Calculated properties

crystal & case & method & remark & min. E$_{seg}$, E(most stable segregation site) − E(most stable site in bulk Cu) [eV] \\
\hline
Cl at the Σ9 (221)[1$\bar{1}$0] symmetric tilt grain boundary in fcc Cu & solute coverage 1.3 atoms/nm² & r2SCAN meta-GGA & this method missed its lab check & -0.78 \\